* OH-terminated disordered RuO₂ layer on Ru(0001) at 3.8 OH/nm², modelling native ruthenium oxide, MoCl5 adsorbed on a full inhibitor layer of butanethiol (bound by BuSH + OH* → C4H9S* + H2O; 3.8 per nm²), 1.57 nm² cell: r2SCAN+rVV10 (remark: one patch of a glass that a learned potential made; the adsorbed precursor is ionized, so this holds only at about one per cell) shortest distance from the molecule's Cl to an inhibitor's H 2.63 Å, height of the precursor's Mo above the undisturbed layer's top heavy atom -0.7 Å, net Bader charge of the adsorbed molecule -0.58 e
* hydroxylated (0001) surface of wurtzite ZnO with 5.6 bridging OH groups per nm², MoCl5 adsorbed on a full inhibitor layer of aniline (bound by aniline + OH* → C6H6N* + H2O; 4.9 per nm²), 1.44 nm² cell: r2SCAN+rVV10 (remark: the adsorbed precursor is ionized, so this holds only at about one per cell; the polar slab has an unscreened field) shortest distance from the molecule's Cl to an inhibitor's H 2.77 Å, height of the precursor's Mo above the undisturbed layer's top heavy atom 2.5 Å, net Bader charge of the adsorbed molecule -0.52 e
* clean tungsten (110) surface, MoCl5 adsorbed on a full inhibitor layer of 1,2-ethanedithiol (bound by ethanedithiol → C2H5S2* + ½ H2; 3.4 per nm²), 1.48 nm² cell: r2SCAN+rVV10 (remark: the adsorbed precursor is ionized, so this holds only at about one per cell) shortest distance from the molecule's Cl to an inhibitor's H 2.51 Å, height of the precursor's Mo above the undisturbed layer's top heavy atom 2.0 Å, net Bader charge of the adsorbed molecule -0.97 e
* clean platinum (111) surface, MoCl5 adsorbed on a full inhibitor layer of butylphosphonic acid (bound by BuPO3H2 → PC4H10O3* + ½ H2; 4.8 per nm²), less one molecule per cell,, 1.67 nm² cell: r2SCAN+rVV10 (remark: the reference layer relaxed to a lower form) shortest distance from the molecule's Cl to an inhibitor's H 2.17 Å, shortest distance from the molecule's Cl to the surface's Pt 2.46 Å, shortest distance from the molecule's Mo to an inhibitor's O 2.01 Å, height of the precursor's Mo above the undisturbed layer's top heavy atom -3.2 Å, net Bader charge of the adsorbed molecule -0.67 e